Computed values

As dangling bond (backed by one As, one Ga and one In) with S in place of the As near the interface of Al2O3 on As-terminated In0.5Ga0.5As(001), 0.9 Å below the upper Al2O3/As-terminated In0.5Ga0.5As(001) interface (interface 1), in the In0.5Ga0.5As | HSE06 (remark: one site in one model; not checked against measurements) | passivation reaction energy (negative if exothermic) exchanging atoms with orthorhombic S8 and grey As (Fermi level at mid-gap of In0.5Ga0.5As) -0.95 eV